With transition-state theory on r2SCAN+rVV10, we obtain for the reaction HfI4 → HfI4* (between the inhibitors) at a full inhibitor layer of bis(dimethylamino)dimethylsilane (bound by SiMe2(NMe2)2 → SiC4H12N* + C2H6N*; 1.3 per nm²) on pristine W(110) (at a gas pressure of 10 Pa, in a 1.48 nm² simulation cell) (remark: not checked against measurements; from a constrained structure, not a true saddle; the inhibitors move aside, over an unknown barrier; the top may be a constrained point on the way into the layer; with estimated vibrations) a log10 of the pre-exponential factor for the reaction from the adsorbed state in s⁻¹ at 250 °C of 12.5 and a log k (base 10, k in s⁻¹) for the surface reaction from the adsorbed state at 250 °C of 3.1.